Calculated properties

Q: What does rev-vdW-DF2 give for Al(CH3CH(CH2)CH3)2(dmap) adsorbed on Al/Cu-terminated η2-CuAl(001) (axes b < c < a) (dmap: 1-dimethylamino-2-propoxide) (remark: this method missed its lab check on binding energies)?
A: The harmonic Gibbs free energy of adsorption at 10 Pa and 200 °C is -0.73 eV, the harmonic Gibbs free energy of adsorption at 10 Pa and 300 °C is -0.41 eV and the harmonic Gibbs free energy of adsorption at 10 Pa and 400 °C is -0.10 eV.

Task: estimate the RPBE//rev-vdW-DF2 result for AlCl3 adsorbed on Al-terminated Ni2Al3(10-11) (remark: the same calculation in rev-vdW-DF2 missed its lab check on binding energies).
Answer: harmonic Gibbs free energy of adsorption at 10 Pa and 200 °C -0.56 eV, harmonic Gibbs free energy of adsorption at 10 Pa and 300 °C -0.31 eV and harmonic Gibbs free energy of adsorption at 10 Pa and 400 °C -0.07 eV